Calculated properties

tetragonal Au2 K1 Se4 Tl1 (space group P4/m, No. 83) by r2SCAN+rVV10 -> modulus of rigidity (G) 13.7 GPa, Young's modulus (Y) 35.7 GPa
orthorhombic MoO3 (molybdenum trioxide) (space group Ama2, No. 40) by r2SCAN+rVV10 -> modulus of rigidity (G) 50 GPa, Young's modulus (Y) 119 GPa